bare Ru(0001) surface, reaction Ru(EtCp)2 → C14H17Ru* + H* (by C-H scission; Ru(EtCp)2 = bis(ethylcyclopentadienyl)ruthenium) at a full inhibitor layer of trimethoxy(propyl)silane (bound by Si(nPr)(OMe)3 → SiC6H15O3* + ½ H2; 1.9 per nm²), 1.57 nm² surface unit cell
functional: rev-vdW-DF2//r²SCAN+rVV10
remark: not checked against measurements; an unconfirmed saddle
transition-state energy (relative to the separated reactants): 1.37 eV
activation barrier (from the adsorbed state): 2.12 eV
shift of the transition-state energy by the inhibitor (inhibited less uninhibited surface, each at its best site): 3.21 eV

non-crystalline HfO2 with 6.7 surface OH groups per square nanometer, reaction [C4H10O3P]H* + HfCp(NMe2)3 → [C4H10O3P]Hf(C5H5)(NMe2)2* + HNMe2 (HfCp(NMe2)3 = (cyclopentadienyl)tris(dimethylamido)hafnium) at a full inhibitor layer of butylphosphonic acid (bound by BuPO3H2 + OH* → PC4H10O3* + H2O; 3.3 per nm²), 1.19 nm² surface unit cell
functional: ωB97M-V//r²SCAN+rVV10
remark: not checked against measurements; one patch of a glass that a learned potential made; the top may be a constrained point on the way into the layer
transition-state energy (relative to the separated reactants): -0.83 eV

amorphous Al2O3 with 7.2 OH per nm², reaction O-H* + GaMe3 → O-GaMe2* + CH4 (GaMe3 = trimethylgallium) at a full inhibitor layer of (dimethylamino)trimethylsilane (bound by SiMe3(NMe2) + H* → SiC3H9* + C2H7N; 2.7 per nm²), less one molecule per cell,, 1.11 nm² cell
functional: HSE06-D3(BJ)//r²SCAN+rVV10
remark: not checked against measurements; one patch of a glass that a learned potential made; the slab has a lower form
transition-state energy (relative to the separated reactants): -0.81 eV
activation barrier (from the adsorbed state): 0.49 eV
shift of the transition-state energy by the inhibitor (inhibited less uninhibited surface, each at its best site): -0.02 eV
reaction energy (from the separated reactants to the adsorbed products): -2.66 eV
reaction energy (from the separated reactants to the separated products): -2.38 eV

clean Ge(001)-(2×1), reaction AsH3(g) → AsH2* + H* (dissociative adsorption; AsH2 goes to the Ga atom and H to the Ge atom) at the two atoms of one dimer (bare Ge and bare Ga), surface cell area 2.56 nm²
functional: RPBE//r²SCAN+rVV10
remark: r2SCAN+rVV10 missed its lab check on barriers; a higher saddle may lie on the way
transition-state energy (relative to the separated reactants): 0.38 eV
reverse barrier: 1.08 eV